DFT results

AgCu2Ga (P4/mmm, no. 123)
functional: PBEsol
remark: without LO-TO splitting
highest zone-center phonon: 216 cm-1

CuNiRhRu (Cmm2, no. 35)
functional: HSE06
volume: 12.7 Å³/atom

hexagonal close-packed Al, sheared by +1.8% between the [0001] and [11-20] axes
functional: BEEF-vdW
remark: doubtful: the k-mesh, or the interpolation on it, may be too coarse
energy relative to the unstrained cell: 0.286 meV/atom
shear stress: 0.260 GPa

Mo13Nb3 (Amm2, no. 38), 10 GPa
functional: HISS
volume: 15.2 Å³/atom

Cd3Pb3S2Te4 (P4mm, no. 99)
functional: vdW-DF2
reflectance at 589 nm: 57.52 %
refractive index at 589 nm: 4.516
extinction coefficient at 589 nm: 3.477
refractive index at 193 nm: 1.224
extinction coefficient at 193 nm: 1.492

perfluoronaphthalene (C10F8), +0.8% [010] uniaxial strain
functional: r2SCAN+D3(BJ)
computed smallest direct gap: 3.269 eV

PdCuMg4Ge2 (P-6m2, no. 187), +2% [1-100] uniaxial strain
functional: BEEF-vdW
volume: 18.6 Å³/atom

Ru2YAsP (I4mm, no. 107)
functional: r2SCAN
remark: without LO-TO splitting
highest zone-center phonon: 377 cm-1

ScNi2Pt2Au (Imm2), +2.4% biaxial strain in the (001) plane, other dimensions held
functional: r2SCAN+rVV10
computed band gap: 0.00 eV

Al4CoPt2 (P4/mmm, no. 123)
functional: r2SCAN+rVV10
magnetic moment: 0.21 μB/atom

MgZn5S5Se (P3m1)
functional: r2SCAN
lattice constant a: 3.873 Å
lattice constant c: 19.01 Å
density: 3.971 g/cm³
mean distance to the nearest neighbour: 2.350 Å

CaInAsS (R3m)
functional: HSE06
remark: doubtful
hole mass (harmonic mean over directions): 0.244 m_e

Ni3Pd4Mo (I4/mmm, no. 139), 6 GPa
functional: PBEsol
density of states within about 0.2 eV of the Fermi level: 1.167 states/eV per atom
spin polarisation near the Fermi level: -14.96 %
largest spin moment on one atom: 0.219 μB

β2-UNa2F6
functional: r2SCAN
largest spin moment on one atom: 1.688 μB

Ti2ZnFeO6 (R3, no. 146)
functional: PET-OMat-S (machine-learned potential)
volume: 10.8 Å³/atom

Nb3Ti3Ge4 (Amm2, no. 38), -2% (001) biaxial strain
functional: PBEsol
density of states within about 0.2 eV of the Fermi level: 0.394 states/eV per atom
energy relative to the unstrained cell: 13.12 meV/atom
mean in-plane stress, positive in tension: -6.645 GPa

ordered Ga0.75Al0.25Se0.625S0.375 (P3m1, no. 156), 3 GPa
functional: CAM-B3LYP
computed band gap: 4.20 eV

GaNi2Ru (P4/mmm, no. 123)
functional: PBEsol
remark: doubtful
magnetic moment: 0.05 μB/atom

MoCs2Cl4IBr (I4mm, no. 107)
functional: BEEF-vdW
magnetic moment: 0.22 μB/atom

VGe2 (P6222)
functional: PBEsol
volume: 14.2 Å³/atom

ordered TiS0.8Se1.2 (C2/m, no. 12), at the lattice parameters of Hf5S4Se6
functional: r2SCAN+D3(BJ)
computed smallest direct gap: 0.389 eV

Mn6N (P-31m, no. 162)
functional: r2SCAN
density of states within about 0.2 eV of the Fermi level: 0.988 states/eV per atom

Ir8Te5S7 (P1)
functional: r2SCAN
lattice constant a: 6.407 Å
lattice constant b: 6.575 Å
lattice constant c: 8.950 Å
density: 10.57 g/cm³
mean distance to the nearest neighbour: 2.440 Å
shortest distance from Te to its first shell of neighbours: 2.500 Å

BaTeF6 (C2, no. 5)
functional: HSE06+BSE
binding energy of the lowest direct exciton: 1.840 eV
energy of the lowest bright exciton: 4.192 eV
refractive index at 589 nm with excitons: 1.679